DFT results

With r2SCAN+rVV10, we obtain for a P4mm PbTiO$_{3}$(001) ferroelectric capacitor with RuO$_{2}$-terminated SrRuO$_{3}$(001) top and bottom electrodes in short circuit (N = 17 cation planes, PbO-ended film, epitaxially strained cubic perovskite SrRuO$_{3}$ electrodes, abrupt interfaces, one polar domain, 100% Ca on the outermost cation sites at the top interface, P down, plane 1 at the substituted top interface) (remark: not checked against measurements) a local cation–anion polar displacement normal to the interface at cation plane 13 of 0.28 Å, a local cation–anion polar displacement normal to the interface at cation plane 14 of 0.23 Å, a local cation–anion polar displacement normal to the interface at cation plane 15 of 0.28 Å, a local cation–anion polar displacement normal to the interface at cation plane 16 of 0.22 Å and a local cation–anion polar displacement normal to the interface at cation plane 17 of 0.29 Å.

With r2SCAN+rVV10, we obtain for a short-circuited Au(001)/PbTiO$_{3}$(001)/Au(001) capacitor with a tetragonal P4mm film (17 cation planes, PbO-terminated, fcc Au strained to the film, abrupt single-domain model, planes counted from the interface the polarization points away from) (remark: not checked against measurements; the electrode is strained by up to 5.7%) a local cation–anion polar displacement normal to the interface at cation plane 13 of 0.31 Å, a local cation–anion polar displacement normal to the interface at cation plane 14 of 0.25 Å, a local cation–anion polar displacement normal to the interface at cation plane 15 of 0.31 Å, a local cation–anion polar displacement normal to the interface at cation plane 16 of 0.24 Å and a local cation–anion polar displacement normal to the interface at cation plane 17 of 0.33 Å.

Calculations on a short-circuited Fe(001)/KNbO$_{3}$(001)/Fe(001) capacitor with a tetragonal P4mm film (17-cation-plane film with NbO$_{2}$ terminations, bcc Fe matched to the film in-plane lattice, sharp interfaces, single domain, planes counted along the polarization direction) with r2SCAN+rVV10 (remark: not checked against measurements) yield a local cation–anion polar displacement normal to the interface at cation plane 13 of 0.09 Å, a local cation–anion polar displacement normal to the interface at cation plane 14 of 0.05 Å, a local cation–anion polar displacement normal to the interface at cation plane 15 of 0.08 Å, a local cation–anion polar displacement normal to the interface at cation plane 16 of 0.03 Å and a local cation–anion polar displacement normal to the interface at cation plane 17 of 0.05 Å.

With r2SCAN+rVV10, we obtain for a tetragonal P4mm PbZr$_{0.5}$Ti$_{0.5}$O$_{3}$(001) slab between two TiN(001) contacts held at the same potential (16 cation planes thick, ending in (Zr,Ti)O2 below and PbO above, ordered alloy, rock-salt TiN strained to fit the film, abrupt single-domain model, polarized toward the top interface, planes counted from the interface that the polarization points away from) (remark: not checked against measurements; the electrode is strained by up to 5.5%) a local cation–anion polar displacement normal to the interface at cation plane 13 of 0.36 Å, a local cation–anion polar displacement normal to the interface at cation plane 14 of 0.45 Å, a local cation–anion polar displacement normal to the interface at cation plane 15 of 0.38 Å and a local cation–anion polar displacement normal to the interface at cation plane 16 of 0.35 Å.